Relaxed structures from a DFT study of the aqueous cleavage of the Si-C bond of SiF3-CH2NH2 (a cluster model of a low-k film, as made or after a plasma) by HF2⁻; 3 further explicit waters

They can include metastable forms and fragments. Learned potentials proposed many of the starting structures.

The reactants' complex (1 C, 5 F, 11 H, 1 N, 3 O and 1 Si atoms, charge -1, singlet), relaxed in B3LYP-D4 in a continuum of water:
22
pbc="F F F"
N -0.105 0.098 1.538
C -0.314 -1.359 1.693
Si -0.336 -2.371 0.15
F 1.049 -2.364 -0.633
F -1.451 -1.937 -0.896
F -0.632 -3.885 0.537
F -1.791 1.485 0.14
F 1.973 0.966 0.217
O 0.355 3.13 0.049
O 1.464 0.288 -2.223
O -1.262 0.984 -2.404
H -0.078 0.539 2.464
H 0.807 0.359 1.046
H -1.27 -1.536 2.212
H 0.479 -1.774 2.336
H -1.495 1.161 -1.457
H 1.035 2.417 0.093
H -0.492 2.626 0.068
H 1.567 -0.673 -2.267
H 1.691 0.526 -1.277
H -0.881 0.594 0.985
H -0.314 0.727 -2.372

The products' complex (1 C, 5 F, 11 H, 1 N, 3 O and 1 Si atoms, charge -1, singlet), relaxed in B3LYP-D4 in a continuum of water:
22
pbc="F F F"
N -1.186 -0.627 0.734
C -2.591 -0.736 1.181
Si 1.51 1.706 -0.76
F 1.153 3.203 -1.502
F 2.203 2.511 0.58
F -0.021 1.774 0.079
F 3.051 1.669 -1.503
F 1.836 0.188 -0.003
O 0.779 0.82 -2.092
O 1.22 -1.051 2.308
O -0.502 -1.486 -1.872
H -0.89 0.355 0.56
H 1.573 -0.594 1.512
H -3.247 -0.31 0.411
H -2.841 -1.793 1.336
H 1.656 -1.916 2.313
H 0.367 1.415 -2.733
H -0.514 -1 1.429
H -1.012 -1.123 -0.168
H -2.717 -0.184 2.121
H 0.159 -2.191 -1.947
H 0.012 -0.63 -1.983

An intermediate (1 C, 5 F, 11 H, 1 N, 3 O and 1 Si atoms, charge -1, singlet), relaxed in B3LYP-D4 in a continuum of water:
22
pbc="F F F"
N -1.441 -0.152 -0.319
C -0.677 1.012 0.245
Si 0.987 0.593 1.172
F 2.436 0.254 2.01
F 1.012 2.189 1.798
F 1.015 -1.043 0.56
F 0.105 0.022 2.576
F 1.957 1.099 -0.192
O 1.447 0.928 -2.814
O 0.491 -1.594 -2.065
O -1.898 -1.694 2.105
H -2.314 0.143 -0.77
H -0.89 -0.67 -1.026
H -1.365 1.517 0.938
H -0.499 1.701 -0.593
H 0.815 -0.76 -2.476
H 1.617 1.079 -1.856
H 0.721 1.53 -3.036
H -1.694 -0.826 0.43
H 0.875 -1.563 -1.165
H -1.131 -1.16 2.412
H -1.569 -2.605 2.066

An intermediate (1 C, 5 F, 11 H, 1 N, 3 O and 1 Si atoms, charge -1, singlet), relaxed in B3LYP-D4 in a continuum of water:
22
pbc="F F F"
N -0.308 0.268 -1.478
C 1.008 -0.426 -1.4
Si 1.062 -2.07 -0.471
F -0.653 -2.187 -0.408
F 1.096 -2.119 1.173
F 1.087 -3.512 -1.248
F -0.963 1.306 0.863
F 2.755 -2.029 -0.51
O 1.133 0.596 2.324
O -2.352 -0.893 1.433
O -1.283 3.867 0.389
H -0.277 1.05 -2.143
H -1.054 -0.366 -1.786
H 1.724 0.275 -0.949
H 1.356 -0.614 -2.428
H -1.843 -1.496 0.862
H 0.352 0.878 1.784
H 1.22 -0.351 2.133
H -0.596 0.672 -0.538
H -1.902 -0.027 1.283
H -0.415 4.272 0.528
H -1.147 2.904 0.586

An intermediate (1 C, 5 F, 11 H, 1 N, 3 O and 1 Si atoms, charge -1, singlet), relaxed in B3LYP-D4 in a continuum of water:
22
pbc="F F F"
N -0.136 1.757 1.314
C 1.051 0.873 1.114
Si 0.729 -0.986 1.321
F 1.2 -1.77 2.696
F -0.793 -0.691 2.08
F 2.273 -1.305 0.66
F -1.993 1.062 -0.53
F -2.573 -1.173 -0.498
O 0.986 -1.36 -2.413
O 0.017 -1.871 0.096
O -0.098 1.238 -2.492
H 0.107 2.749 1.207
H -0.895 1.535 0.623
H 1.431 1.067 0.102
H 1.833 1.194 1.819
H -0.795 1.191 -1.803
H 0.529 -1.949 -3.032
H 0.651 -1.619 -1.519
H -0.955 -1.77 0.02
H -2.326 -0.144 -0.512
H -0.538 1.636 2.25
H 0.293 0.337 -2.502
